[PBEsol] As₂Se₃, two-dimensional structure: ionization energy = 5.20 eV